Calculated properties

With HSE06 on r²SCAN+rVV10 geometries, we obtain for a free-standing (001) film of 6 cation layers cut from polar orthorhombic (Pca21) Hf0.5Zr0.5O2 (polar axis c, Hf and Zr in alternate planes, with 2 H2O taken up on each face and 1 × (H⁺ taken off on the positive face and H⁺ added on the negative face) per 26 Å² cell) (remark: not checked against measurements; sensitive to the arrangement of H; the k-mesh can miss a band edge) a depth of the bulk conduction band minimum below the vacuum level of the positive polar face of 1.07 eV and a χ (bulk CBM, P⁻ surface) of 0.41 eV.
With r²SCAN+rVV10, we obtain for an isolated slab with 6 metal-atom layers built from bulk ferroelectric Pca21 ZrO₂ in the (010) orientation (polarization along c, H₂O adsorbed on both sides, 2 per side per 27 Å² surface cell) (remark: not checked against measurements; sensitive to the arrangement of H; the k-mesh can miss a band edge) an electron affinity measured from the bulk E_C to the mean of the two surface vacuum levels of 2.82 eV.
With one-shot HSE06 on r²SCAN+rVV10 orbitals and geometries, we obtain for a free-standing (110) film of 8 cation layers cut from polar orthorhombic (Pca21) HfO2 (polar axis c, with 1 H2O taken up on each face per 36 Å² cell) (remark: not checked against measurements; sensitive to the arrangement of H; the k-mesh can miss a band edge) an electron affinity measured from the bulk E_C to the mean of the two surface vacuum levels of 0.99 eV.